1. PdBaAs2 (space group Cmcm, no. 63), crystal structure from r2SCAN, cell edges c, a, b in order of increasing length: LAK areal ballistic conductance for transport normal to the (001) plane 0.395 ×10¹⁵ S/m², areal ballistic conductance for transport normal to the (100) plane 0.327 ×10¹⁵ S/m², areal ballistic conductance for transport normal to the (010) plane 0.145 ×10¹⁵ S/m², areal ballistic conductance for transport normal to the (110) plane 0.320 ×10¹⁵ S/m², areal ballistic conductance for transport normal to the (101) plane 0.389 ×10¹⁵ S/m², areal ballistic conductance for transport normal to the (011) plane 0.386 ×10¹⁵ S/m²
2. solution reaction HF + B(OH)2(OB(OH)2) → BF(OH)2 + B(OH)3 (solvent: water), pure water as a continuum only, non-dissociated solutes at 1 mol/L: PBE0-D3(BJ)/SMD//B3LYP-D4 (remark: ωB97M-V favors borates' fluorination far too much, to judge by measurements; the continuum hydrates HF too weakly) ΔG of reaction (25 °C) -32.8 kJ/mol
3. gas-phase reaction Hf(CH3O)3Cp + SiF(OH)(OSiH3)2 → Hf(OSiF(OSiH3)2)(CH3O)2Cp + CH3OH, second reactant: a molecular model of a silanol beside a fluoride; surface modeled: silica: ωB97X-D3(BJ) entropy of activation at 298 K with respect to the free reactants (singlet channel, 1 bar standard state) -269.7 J/(mol K), ΔZPE‡ (singlet, relative to separated reactants) 3.2 kJ/mol
4. a-SiO2 surface with OH coverage of 4.1 nm⁻², etch step (*O)2Si(OH)2 + H2O(g) + H2O(g) → (*O)Si(OH)3 + *OH + H2O(g) (H2O breaking the Si-O back bond, with a second H2O as the proton's relay; once the site has reacted with 1 H2O), at the silicon atom originally bound to oxygen at 1.61, 1.63, 1.63 and 1.63 Å, with the 1.63 Å bond being cleaved, 1.45 nm² slab model: r²SCAN+rVV10 (remark: one patch of a glass that a learned potential made; one site of one small amorphous model; the surface is metastable, as it has a lower form) Si-O distance at the transition state (a bond that the reaction forms) 1.67 Å, O-H distance at the transition state (a bond that the reaction forms, shorter of two) 0.97 Å, O-H distance at the transition state (a bond that the reaction forms, longer of two) 1.01 Å, O-H distance at the transition state (a bond that the reaction breaks, shorter of two) 1.54 Å, O-H distance at the transition state (a bond that the reaction breaks, longer of two) 2.18 Å, silicon–oxygen separation in the transition state for the bond that breaks 2.25 Å